With r²SCAN+rVV10, we obtain for C₆H₈Cl₂N₄S₂ (space group P2₁/c) an energy above hull (E_hull) of 169 meV/atom, an atomization energy per atom of 4.44 eV/atom and a density of 1.80 g/cm³.